[harmonic transition-state theory on r²SCAN+rVV10//rev-vdW-DF2] surface reaction SiH3CH3* → SiH2CH3* + H* over NiSi(111) (Ni/Si termination) at a Me-amd coverage of 1.9 per nm², 1.54 nm² cell, Me-amd: N,N'-dimethylacetamidinate (remark: the same calculation in rev-vdW-DF2 missed its lab check on clean surfaces' barriers; the search may have missed a lower arrangement of the layer): log₁₀ of the forward rate constant k_f (s⁻¹) at 200 °C = 6.9, log₁₀ of the forward rate constant k_f (s⁻¹) at 300 °C = 7.7, log₁₀ of the forward rate constant k_f (s⁻¹) at 400 °C = 8.3, log10 γ (reaction probability per gas-phase collision with the surface, no blocking by the layer, 300 °C) = -4.3
[harmonic transition-state theory on rev-vdW-DF2] loss of a C atom from CNH2* to the Al/Ru-terminated RuAl(110) surface, leaving NH2* + C* (remark: this method missed its lab check on barriers): log₁₀ of the forward rate constant k_f (s⁻¹) at 200 °C = -0.1, log₁₀ of the forward rate constant k_f (s⁻¹) at 300 °C = 2.2, log₁₀ of the forward rate constant k_f (s⁻¹) at 400 °C = 3.7, log10 of the reverse rate constant in s⁻¹ at 300 °C, per site at unit coverages = 2.7
[harmonic transition-state theory on RPBE//rev-vdW-DF2] the reaction Zr(CH3C(CH2)CH3)CpCl2* → ZrCpCl2* + CH3C(CH2)CH3* on Al-terminated D023-ZrAl3(110) (remark: a bond is so stretched that an adsorbate may be little more than its pieces): log₁₀ of the forward rate constant k_f (s⁻¹) at 200 °C = 11.5, log₁₀ of the forward rate constant k_f (s⁻¹) at 300 °C = 11.7, log₁₀ of the forward rate constant k_f (s⁻¹) at 400 °C = 11.9
[harmonic transition-state theory on rev-vdW-DF2] the reaction Rh(CH2CHCH2)(CO)2* → Rh(CH2CHCH2)(CO)* + CO* on Rh(211) precovered with 1.9 CH2CHCH2 per nm², 1.07 nm² cell (remark: this method missed its lab check on clean surfaces' barriers; the layer rearranges into a higher form than its reference, and a lower one may exist; may be too fast, as any rise to the separated fragments isn't counted): log₁₀ of the forward rate constant k_f (s⁻¹) at 200 °C = 10.9, log₁₀ of the forward rate constant k_f (s⁻¹) at 300 °C = 11.3, log₁₀ of the forward rate constant k_f (s⁻¹) at 400 °C = 11.6, log10 γ (reaction probability per gas-phase collision with the surface, no blocking by the layer, 300 °C) = 0.0
[harmonic transition-state theory on optB88-vdW//rev-vdW-DF2] the reaction CH3CH2I* → C2H5* + I* on Ir(111) precovered with 1.9 (Cp) per nm², 1.61 nm² cell (remark: the same calculation in rev-vdW-DF2 missed its lab check on clean surfaces' barriers; the layer has a lower arrangement that the search missed; further bonds break past the saddle): log₁₀ of the forward rate constant k_f (s⁻¹) at 200 °C = 10.0, log₁₀ of the forward rate constant k_f (s⁻¹) at 300 °C = 10.5, log₁₀ of the forward rate constant k_f (s⁻¹) at 400 °C = 10.9, log10 of the reverse rate constant in s⁻¹ at 300 °C, per site at unit coverages = -0.5
[harmonic transition-state theory on rev-vdW-DF2] the reaction CoH(PF3)4* → Co(PF3)4* + H* on Si-terminated CoSi2(111) precovered with 6.1 Si per nm², 1.49 nm² cell (remark: this method missed its lab check on clean surfaces' barriers; the barrier may be too low, as DFT didn't follow the whole path): log₁₀ of the forward rate constant k_f (s⁻¹) at 200 °C = 8.9, log₁₀ of the forward rate constant k_f (s⁻¹) at 300 °C = 9.5, log₁₀ of the forward rate constant k_f (s⁻¹) at 400 °C = 10.0, log₁₀ of the surface reaction probability per collision from the gas phase at 300 °C = -2.7
[harmonic transition-state theory on RPBE//rev-vdW-DF2] reaction Ru(Me-amd)2(CO)2* + O* → Ru(Me-amd)2(CO)* + CO2* on Ru(0001) precovered with 7.5 O per nm², 1.59 nm² cell, Me-amd: N,N'-dimethylacetamidinate (remark: the barrier may be far too high, as the path may not begin at the reactant's lowest pose; the barrier may be too low, as DFT didn't follow the whole path; DFT didn't follow the whole path; may be too fast, as any rise to the separated fragments isn't counted): log10 of the forward rate constant in site⁻¹ s⁻¹ at 200 °C and unit coverages = -5.5, log10 of the forward rate constant in site⁻¹ s⁻¹ at 300 °C and unit coverages = -2.1, log10 of the forward rate constant in site⁻¹ s⁻¹ at 400 °C and unit coverages = 0.2
[harmonic transition-state theory on optB88-vdW//rev-vdW-DF2] decomposition of surface-bound MoO2I2 to surface-bound MoO2I and I on Mo(321) with 10.8 coadsorbed O atoms per nm², supercell area of 1.11 nm² (remark: the same calculation in rev-vdW-DF2 missed its lab check on clean surfaces' barriers; the layer rearranges into a higher form than its reference, and a lower one may exist; it may split as it lands; may be too fast, as any rise to the separated fragments isn't counted): log₁₀ of the forward rate constant k_f (s⁻¹) at 200 °C = 8.6, log₁₀ of the forward rate constant k_f (s⁻¹) at 300 °C = 9.3, log₁₀ of the forward rate constant k_f (s⁻¹) at 400 °C = 9.8
[harmonic transition-state theory on rev-vdW-DF2] Al(C2H5)3I* → Al(C2H5)2I* + C2H5* on the Al/Cu-terminated θ-CuAl2(101) surface (remark: this method missed its lab check on barriers; the surface itself rearranges; the barrier may be too low, as DFT didn't follow the whole path): log₁₀ of the forward rate constant k_f (s⁻¹) at 200 °C = 6.6, log₁₀ of the forward rate constant k_f (s⁻¹) at 300 °C = 7.5, log₁₀ of the forward rate constant k_f (s⁻¹) at 400 °C = 8.2
[harmonic transition-state theory on optB88-vdW//rev-vdW-DF2] dissociation of adsorbed HN(CH3)2 into N(CH3)2* and H* on Al-terminated NiAl(100) (remark: the same calculation in rev-vdW-DF2 missed its lab check on barriers): log₁₀ of the forward rate constant k_f (s⁻¹) at 200 °C = 8.1, log₁₀ of the forward rate constant k_f (s⁻¹) at 300 °C = 9.0, log₁₀ of the forward rate constant k_f (s⁻¹) at 400 °C = 9.7, log10 of the reverse rate constant in s⁻¹ at 300 °C, per site at unit coverages = 1.7, log₁₀ of the surface reaction probability per collision from the gas phase at 300 °C = 0.0
[harmonic transition-state theory on optB88-vdW//rev-vdW-DF2] reaction Hf(CH2)(CH3)Cp2* → Hf(CH3)Cp2* + CH2* on Si-terminated HfSi(210) (axes b < c < a) (remark: the same calculation in rev-vdW-DF2 missed its lab check on barriers): log₁₀ of the forward rate constant k_f (s⁻¹) at 200 °C = 3.7, log₁₀ of the forward rate constant k_f (s⁻¹) at 300 °C = 5.4, log₁₀ of the forward rate constant k_f (s⁻¹) at 400 °C = 6.6, log10 of the reverse rate constant in s⁻¹ at 300 °C, per site at unit coverages = 3.8
[harmonic transition-state theory on RPBE//rev-vdW-DF2] decomposition of SiCl2F* into SiClF* and Cl* over the Mo/Si-terminated (110) facet of MoSi2 in its tetragonal phase: log₁₀ of the forward rate constant k_f (s⁻¹) at 200 °C = 13.0, log₁₀ of the forward rate constant k_f (s⁻¹) at 300 °C = 13.1, log₁₀ of the forward rate constant k_f (s⁻¹) at 400 °C = 13.1, log10 of the reverse rate constant in s⁻¹ at 300 °C, per site at unit coverages = 10.7
[harmonic transition-state theory on RPBE//rev-vdW-DF2] reaction Si2Cl6* → 2 SiCl3* on Co/Si-terminated CoSi(100) precovered with 2.6 acac per nm², 1.56 nm² cell, acac: acetylacetonate (remark: a lower path, on which other bonds change too, may exist; may be too fast, as any rise to the separated fragments isn't counted; the reactant is unbound in this method, so this means little): log₁₀ of the forward rate constant k_f (s⁻¹) at 200 °C = -29.1, log₁₀ of the forward rate constant k_f (s⁻¹) at 300 °C = -22.0, log₁₀ of the forward rate constant k_f (s⁻¹) at 400 °C = -17.0
[harmonic transition-state theory on r²SCAN+rVV10//rev-vdW-DF2] the reaction BN(C(CH3)(NCH3))(CH3)* → Me-amd* + B* on Co(0001), Me-amd: N,N'-dimethylacetamidinate (remark: the same calculation in rev-vdW-DF2 missed its lab check on barriers): log₁₀ of the forward rate constant k_f (s⁻¹) at 200 °C = -6.2, log₁₀ of the forward rate constant k_f (s⁻¹) at 300 °C = -3.0, log₁₀ of the forward rate constant k_f (s⁻¹) at 400 °C = -0.7, log10 of the reverse rate constant in s⁻¹ at 300 °C, per site at unit coverages = 8.9
[harmonic transition-state theory on optB88-vdW//rev-vdW-DF2] dissociation of adsorbed MoCl4 into MoCl3* and Cl* on Si-terminated Mo5Si3(110) (remark: the same calculation in rev-vdW-DF2 missed its lab check on barriers; a bond is so stretched that an adsorbate may be little more than its pieces; the path may not begin at the reactant's pose; it probably has a faster way to split): log₁₀ of the forward rate constant k_f (s⁻¹) at 200 °C = 12.6, log₁₀ of the forward rate constant k_f (s⁻¹) at 300 °C = 12.6, log₁₀ of the forward rate constant k_f (s⁻¹) at 400 °C = 12.6
[harmonic transition-state theory on optB88-vdW//rev-vdW-DF2] the reaction Si2H6* → 2 SiH3* on Si-terminated Mo3Si(110) precovered with 5.9 I per nm², 1.35 nm² cell (remark: the same calculation in rev-vdW-DF2 missed its lab check on clean surfaces' barriers; it may split as it lands; the layer rearranges into a higher form than its reference, and a lower one may exist): log₁₀ of the forward rate constant k_f (s⁻¹) at 200 °C = -9.9, log₁₀ of the forward rate constant k_f (s⁻¹) at 300 °C = -6.4, log₁₀ of the forward rate constant k_f (s⁻¹) at 400 °C = -3.9
[harmonic transition-state theory on RPBE//rev-vdW-DF2] dissociation of adsorbed ScI2 to adsorbed ScI and I on Sc/Si-terminated ScSi(010) (unit cell with c < a < b): log₁₀ of the forward rate constant k_f (s⁻¹) at 200 °C = 2.5, log₁₀ of the forward rate constant k_f (s⁻¹) at 300 °C = 4.2, log₁₀ of the forward rate constant k_f (s⁻¹) at 400 °C = 5.4, log10 of the reverse rate constant in s⁻¹ at 300 °C, per site at unit coverages = 9.0
[harmonic transition-state theory on optB88-vdW//rev-vdW-DF2] step in which adsorbed CCHCHO and adsorbed O react to give adsorbed CCHCO and adsorbed OH on Pt(111) (remark: the same calculation in rev-vdW-DF2 missed its lab check on barriers): log10 of the forward rate constant in site⁻¹ s⁻¹ at 200 °C and unit coverages = -0.4, log10 of the forward rate constant in site⁻¹ s⁻¹ at 300 °C and unit coverages = 2.0, log10 of the forward rate constant in site⁻¹ s⁻¹ at 400 °C and unit coverages = 3.7, log10 of the reverse rate constant in s⁻¹ at 300 °C, per site at unit coverages = -1.2
[harmonic transition-state theory on optB88-vdW//rev-vdW-DF2] the reaction SiH2Cl2* → SiH2Cl* + Cl* on Si-terminated NbSi2(10-12) precovered with 3.9 N(CH3)2 per nm², 1.53 nm² cell (remark: the same calculation in rev-vdW-DF2 missed its lab check on clean surfaces' barriers; an adsorbed state may be short-lived; it may split as it lands; the barrier may be far too high, as the path may not begin at the reactant's lowest pose; the layer rearranges into a higher form than its reference, and a lower one may exist; getting through the layer probably has a higher barrier; the saddle is mainly another motion than the bond's breaking; further bonds break past the saddle): log₁₀ of the forward rate constant k_f (s⁻¹) at 200 °C = 5.6, log₁₀ of the forward rate constant k_f (s⁻¹) at 300 °C = 6.7, log₁₀ of the forward rate constant k_f (s⁻¹) at 400 °C = 7.5
[harmonic transition-state theory on RPBE//rev-vdW-DF2] reaction Ti(CH3CH(CH3)O)4* → Ti(CH3CH(CH3)O)3(CH3C(CH3)O)* + H* on Si-terminated C54-TiSi2(111) precovered with 8.8 Si per nm², supercell area of 1.82 nm² (remark: the barrier may be too high, as the path starts above the reactants' lowest state; the search may have missed a lower arrangement of the layer; may be too fast, as any rise to the separated fragments isn't counted; the reactant is unbound in this method, so this means little): log₁₀ of the forward rate constant k_f (s⁻¹) at 200 °C = -3.4, log₁₀ of the forward rate constant k_f (s⁻¹) at 300 °C = -0.5, log₁₀ of the forward rate constant k_f (s⁻¹) at 400 °C = 1.5
[harmonic transition-state theory on optB88-vdW//rev-vdW-DF2] reaction IrCl(CO)* → IrCl* + CO* on Si-terminated IrSi(011) (axes b < a < c) precovered with 2.5 Cl per nm², supercell area of 1.57 nm² (remark: the same calculation in rev-vdW-DF2 missed its lab check on clean surfaces' barriers; an adsorbed state may be short-lived): log₁₀ of the forward rate constant k_f (s⁻¹) at 200 °C = 0.9, log₁₀ of the forward rate constant k_f (s⁻¹) at 300 °C = 3.0, log₁₀ of the forward rate constant k_f (s⁻¹) at 400 °C = 4.4
[harmonic transition-state theory on RPBE//rev-vdW-DF2] reaction Ni(iPr-amd)* + H* → Ni* + HiPr-amd* on Al-terminated Ni2Al3(10-11), HiPr-amd: N,N'-diisopropylacetamidine, iPr-amd: N,N'-diisopropylacetamidinate: log10 of the forward rate constant in site⁻¹ s⁻¹ at 200 °C and unit coverages = -5.9, log10 of the forward rate constant in site⁻¹ s⁻¹ at 300 °C and unit coverages = -2.6, log10 of the forward rate constant in site⁻¹ s⁻¹ at 400 °C and unit coverages = -0.3, log10 of the reverse rate constant in s⁻¹ at 300 °C, per site at unit coverages = 4.9
[harmonic transition-state theory on RPBE//rev-vdW-DF2] the reaction Hf(MeCp)(CH3)* → Hf(CH3)* + (MeCp)* on Hf/N-terminated HfN(100) (remark: DFT didn't follow the whole path): log₁₀ of the forward rate constant k_f (s⁻¹) at 200 °C = -9.3, log₁₀ of the forward rate constant k_f (s⁻¹) at 300 °C = -5.5, log₁₀ of the forward rate constant k_f (s⁻¹) at 400 °C = -2.8, log10 of the reverse rate constant in s⁻¹ at 300 °C, per site at unit coverages = 7.7
[harmonic transition-state theory on RPBE//rev-vdW-DF2] elementary step SiClCH3* → CH3* + SiCl* on Ti5Si3(0001) with mixed Si/Ti termination (remark: the program warned about an electronic state): log₁₀ of the forward rate constant k_f (s⁻¹) at 200 °C = -0.2, log₁₀ of the forward rate constant k_f (s⁻¹) at 300 °C = 2.3, log₁₀ of the forward rate constant k_f (s⁻¹) at 400 °C = 4.0, log10 of the reverse rate constant in s⁻¹ at 300 °C, per site at unit coverages = 2.2